AgCdAlTe3 (Cm) by DFT-HSE06 → formation energy per atom -0.51 eV/atom
LaTe2S, neutral Te vacancy in a sheet, 32-atom cell by DFT-PBEsol (remark: doubtful) → E_vac − EF 4.90 eV